Computed values

Task: estimate the r²SCAN+rVV10 with HSE06 band edges result for SrNiF6(10-10) [R-3m] with an Ar(111) [Fm-3m] overlayer.
Answer: hole barrier from Ar into SrNiF6 -0.0257 eV and electron barrier from SrNiF6 into Ar 6.55 eV

Task: estimate the r²SCAN+rVV10 with HSE06 band edges result for BaCu2O2(001) [I41/amd] with a PbClF(001) [P4/nmm] overlayer.
Answer: hole barrier from PbClF into BaCu2O2 -2.95 eV and electron barrier from BaCu2O2 into PbClF -1.24 eV

Task: estimate the r²SCAN+rVV10 with HSE06 band edges result for Ga2O3(01-12) [R-3c] with a SrO(100) [Fm-3m] overlayer.
Answer: hole barrier from SrO into Ga2O3 0.304 eV and electron barrier from Ga2O3 into SrO 0.444 eV

Q: What does r²SCAN+rVV10 with HSE06 band edges give for GeF2(100) [P212121] with a KF(100) [Fm-3m] overlayer?
A: The hole barrier from KF into GeF2 is -1.99 eV and the electron barrier from GeF2 into KF is 1.27 eV.

Q: What does r²SCAN+rVV10 with HSE06 band edges give for P63/mmc GaS(0001) on R3m InSe(0001)?
A: The hole barrier from GaS into InSe is -0.392 eV and the electron barrier from InSe into GaS is 0.762 eV.

Q: What does r²SCAN+rVV10 with HSE06 band edges give for AlGaN2(100) [Pmc21] [wurtzite (11-20)] with a TiO2(101) [I41/amd] overlayer, coincidence cell 2?
A: The hole barrier from TiO2 into AlGaN2 is -1.86 eV and the electron barrier from AlGaN2 into TiO2 is -2.66 eV.

Q: What does r²SCAN+rVV10 with HSE06 band edges give for Pm-3m SrTiO3(110) on P21/c La2Si2O7(011)?
A: The hole barrier from SrTiO3 into La2Si2O7 is -0.165 eV and the electron barrier from La2Si2O7 into SrTiO3 is -3.78 eV.

Task: estimate the r²SCAN+rVV10 with HSE06 band edges result for Pr2O3(0001) [P-3m1] with a CeO2(111) [Fm-3m] overlayer (remark: 4f levels left out).
Answer: hole barrier from CeO2 into Pr2O3 0.258 eV and electron barrier from Pr2O3 into CeO2 -1.46 eV